| Formula | Symmetry | Functional | Density ρ [g/cm^3] | E_compound − E_competing phases [meV per atom] | Cohesion energy [eV atom⁻¹] | N(EF) [per eV per atom] |
|---|---|---|---|---|---|---|
| YMn₆Sn₅Ge | P6̄m2, hexagonal | r²SCAN | 7.42 | 12 | 3.57 | 0.59 |
| KRhSb | P4/nmm, tetragonal | r²SCAN | 4.58 | 28 | 3.44 | 0.56 |